Simulation summary

Compound; Space group; Method; Result
BaGaPt2Zn; I-4m2; r2SCAN meta-GGA; bulk modulus 89 GPa
SrCo2AsP; I4mm; r2SCAN meta-GGA; "resistivity times mean free path along worst axis 35.2 ×10⁻¹⁶ Ω m²; spin polarisation of current 34 %"
Ta6MnAl6; R-3m; r2SCAN meta-GGA; "states at the Fermi level per eV per atom of its element (Ta 5d) 0.53; states at the Fermi level per eV per atom of its element (Mn 3d) 0.65; states at the Fermi level per eV per atom of its element (Al 3p) 0.078"
O5VY2; C2/c; r²SCAN+U; "electron mass (at 4° from the normal to the bc plane) 14 m_e; electron mass (along b) 21 m_e"